Calculations on the (112̄0) Al₄PtCo₂Ru surface (R3̄m, no. 166) (4.1 Å film) with MS-PBEl (remark: doubtful) yield a work function Φ of 4.59 eV.

Calculations on the (110) Fe₂CsSe₃ surface (Cmcm, no. 63) (22.1 Å film) with r2SCAN (remark: doubtful) yield a work function Φ of 3.67 eV.

Calculations on the (100) surface of PtAuCuIn (I-4m2) (8.0 Å film) with r2SCAN+SOC yield a work function Φ of 4.43 eV.

With LDA, we obtain for the (100) SnAuCu surface (I4/mmm, no. 139) (4.1 Å film) a work function Φ of 4.40 eV.

Calculations on a (001) film of Ta2W3 (about 8 Å thick ({100} on the underlying cubic axes), with Mo for the outermost W) with PBEsol yield a work function Φ of 3.95 eV.

Calculations on a thin (101)-oriented layer of In₃Sr₂Ba (about 8 Å thick ({310} on the underlying cubic axes), with Tl for the outermost In) with HSE06 (remark: doubtful) yield a work function Φ of 2.87 eV.

Calculations on the (0001) NiIr₄ surface (R3̄m, no. 166) (10.7 Å film) with PBEsol yield a work function Φ of 5.61 eV.

With HSE12s, we obtain for the (101) PdYAs₂ surface (P4/nmm, no. 129) (11.1 Å film) a work function Φ of 4.66 eV.

With LDA, we obtain for the (110) AlCo₂W surface (P4/mmm, no. 123) (9.6 Å film) a work function Φ of 4.92 eV.

Calculations on a thin (110)-oriented layer of CuAuLa₂ (about 8 Å thick (on the ordered crystal's own axes)) with HSE06 (remark: doubtful: this k-mesh is coarse for a metal) yield a work function Φ of 2.97 eV.

Calculations on the (010) surface of ScSbTe (Pnma) (6.1 Å film) with optPBE-vdW yield a work function Φ of 4.78 eV.

With PBEsol, we obtain for the (001) WCaF₆ surface (Fm3̄m, no. 225) (12.6 Å film) a work function Φ of 3.52 eV.